Calculations on a nanosheet of ordered BiBr$_{0.5}$I$_{0.5}$Cl$_{2}$ (+0.5% in-plane biaxial strain) with PBEsol (remark: doubtful) yield an E$_{vac}$ − E$_{CBM}$ of 4.29 eV. Calculations on hexagonal cadmium(II) telluride ((0001)-plane biaxial strain: -2%) with PBEsol yield a harmonic average of the effective mass of holes over crystal directions of 0.167 m₀, a strain energy per atom of 6.513 meV atom⁻¹ and a mean in-plane normal stress in the tension-positive convention of -1.545 GPa. In the lab, unstrained CdTe (F-43m) shows a hole mass of 0.72 m_e.